Calculated properties

Within DFT (r2SCAN), Ti interstitial at the Lomer dislocation in germanium (Ge) (space group Fd3̄m, #227) (Burgers vector 1/2⟨110⟩, line along ⟨110⟩, glide plane (001), core structure: 5/7 ring, one defect per 16.1 Å of line) (remark: the crystal between the cell's cores is strongly sheared) is found to have a distance between Ti and its closest neighboring atom at the core, charge +1 of 2.64 Å, a Löwdin charge on Ti at the dislocation core in charge state +1 of 0.85 e, a Hirshfeld moment on the Ti atom at the dislocation core (q = +1) of 0.93 Bohr magnetons, a distance of the lowest-energy site from the dislocation core centre, charge state +1 of 1.6 Å and a percentage excess in Voronoi volume, in the pristine core, at its preferred site in charge state +1 of 13.9 %.